First-principles data

aqueous [Ca(H3SiO4)(H2O)6]⁺, pentagonal bipyramidal, singlet, ligand bound by 1 O, protonated at O ×3; ligand, in any protonation state: silicate
functional: ωB97M-V/SMD//B3LYP-D4 with no outer waters
HOMO eigenvalue: -10.521 eV
lowest unoccupied MO energy (orbital may be spatially diffuse): 0.380 eV
continuum solvation energy: -339.5 kJ/mol
dipole moment about the center of mass: 14.65 D

dication [Y(H2PO4)(H2O)7]²⁺ in water, square antiprismatic, singlet, ligand bound by 1 phosphoryl O, protonated at phosphoryl O ×2; ligand, in any protonation state: phosphate
functional: ωB97M-V/SMD//B3LYP-D4 with no outer waters
HOMO eigenvalue: -10.897 eV
lowest unoccupied MO energy (orbital may be spatially diffuse): 0.319 eV
continuum solvation energy: -944.8 kJ/mol
dipole moment about the center of mass: 18.97 D

aqueous C3H3O4⁻, singlet, closed by a hydrogen bond from an acidic OH to another of its oxygens, protonated at carboxyl O; ligand, in any protonation state: malonate
functional: ωB97M-V/SMD//B3LYP-D4 with no outer waters
HOMO eigenvalue: -9.789 eV
lowest unoccupied MO energy (orbital may be spatially diffuse): 1.020 eV
continuum solvation energy: -244.1 kJ/mol
dipole moment about the center of mass: 2.48 D

[Co(OH)3(H2O)3]⁰(aq), octahedral, singlet
functional: ωB97M-V/SMD//B3LYP-D4 with no outer waters
HOMO eigenvalue: -9.851 eV
lowest unoccupied MO energy (orbital may be spatially diffuse): 0.655 eV
continuum solvation energy: -155.0 kJ/mol
total dipole μ_tot: 7.69 D

dication [Pb(NH2OH)2(H2O)3]²⁺ in water, roughly square pyramidal, singlet, ligand bound by 1 O on N and 1 amine N, protonated at O on N and amine N; ligand, in any protonation state: hydroxylamine
functional: ωB97M-V/SMD//B3LYP-D4 with no outer waters
HOMO eigenvalue: -10.249 eV
lowest unoccupied MO energy (orbital may be spatially diffuse): 0.517 eV
continuum solvation energy: -890.5 kJ/mol
dipole moment about the center of mass: 8.99 D

[VOF(H2O)4]⁺ dissolved in water, distorted octahedral, doublet
functional: ωB97M-V/SMD//B3LYP-D4 with no outer waters
HOMO eigenvalue: -10.184 eV
lowest unoccupied MO energy (orbital may be spatially diffuse): 0.200 eV
continuum solvation energy: -392.1 kJ/mol
dipole moment about the center of mass: 13.73 D

[LaF2(H2O)6]⁺ dissolved in water, dodecahedral, singlet
functional: ωB97M-V/SMD//B3LYP-D4 with no outer waters
HOMO eigenvalue: -11.700 eV
lowest unoccupied MO energy (orbital may be spatially diffuse): 0.305 eV
continuum solvation energy: -523.4 kJ/mol
dipole moment about the center of mass: 22.26 D

[GaCl5]²⁻(aq), trigonal bipyramidal, singlet
functional: ωB97M-V/SMD//B3LYP-D4 with no outer waters
HOMO eigenvalue: -9.205 eV
lowest unoccupied MO energy (orbital may be spatially diffuse): 0.462 eV
continuum solvation energy: -685.3 kJ/mol
dipole moment about the center of mass: 0.01 D

[Zn(C2H7NO)(OH)(H2O)]⁺ dissolved in water, distorted tetrahedral, singlet, ligand bound by 1 alcohol OH and 1 amine N, protonated at coordinated alcohol O; ligand, in any protonation state: ethanolamine
functional: ωB97M-V/SMD//B3LYP-D4 with no outer waters
HOMO eigenvalue: -10.461 eV
lowest unoccupied MO energy (orbital may be spatially diffuse): 0.492 eV
continuum solvation energy: -332.7 kJ/mol
dipole moment about the center of mass: 8.59 D

[Ge(OH)6]²⁻(aq), octahedral, singlet
functional: ωB97M-V/SMD//B3LYP-D4 with no outer waters
HOMO eigenvalue: -9.726 eV
lowest unoccupied MO energy (orbital may be spatially diffuse): 0.835 eV
continuum solvation energy: -951.3 kJ/mol
dipole moment about the center of mass: 0.03 D

dication [LaCl(H2O)7]²⁺ in water, square antiprismatic, singlet
functional: ωB97M-V/SMD//B3LYP-D4 with no outer waters
HOMO eigenvalue: -10.052 eV
lowest unoccupied MO energy (orbital may be spatially diffuse): 0.235 eV
continuum solvation energy: -1005.8 kJ/mol
dipole moment about the center of mass: 18.73 D

[B(C6H6O7)(OH)(H2O)]⁰(aq), tetrahedral, singlet, ligand bound by 1 alcohol O and 1 carboxyl O, protonated at carboxyl O ×2; ligand, in any protonation state: citrate
functional: ωB97M-V/SMD//B3LYP-D4 with no outer waters
HOMO eigenvalue: -10.483 eV
lowest unoccupied MO energy (orbital may be spatially diffuse): 0.648 eV
continuum solvation energy: -142.1 kJ/mol
total dipole μ_tot: 10.62 D

dication [VO(NH3)(H2O)4]²⁺ in water, octahedral, doublet
functional: ωB97M-V/SMD//B3LYP-D4 with no outer waters
HOMO eigenvalue: -10.736 eV
lowest unoccupied MO energy (orbital may be spatially diffuse): -0.104 eV
continuum solvation energy: -959.9 kJ/mol
dipole moment about the center of mass: 10.93 D

[CeCl2(OH)(H2O)5]⁰(aq), dodecahedral, doublet
functional: ωB97M-V/SMD//B3LYP-D4 with no outer waters
HOMO eigenvalue: -8.494 eV
lowest unoccupied MO energy (orbital may be spatially diffuse): 0.368 eV
continuum solvation energy: -211.0 kJ/mol
total dipole μ_tot: 12.56 D

[AsO(OH)3]⁰(aq), tetrahedral, singlet
functional: ωB97M-V/SMD//B3LYP-D4 with no outer waters
HOMO eigenvalue: -11.363 eV
lowest unoccupied MO energy (orbital may be spatially diffuse): 0.461 eV
continuum solvation energy: -147.3 kJ/mol
total dipole μ_tot: 10.90 D

[In(C4H5NO4)(H2O)3]⁺ dissolved in water, octahedral, singlet, ligand bound by 1 amine N and 2 carboxyl O; ligand, in any protonation state: L-aspartate
functional: ωB97M-V/SMD//B3LYP-D4 with no outer waters
HOMO eigenvalue: -10.265 eV
lowest unoccupied MO energy (orbital may be spatially diffuse): 0.120 eV
continuum solvation energy: -539.3 kJ/mol
dipole moment about the center of mass: 24.70 D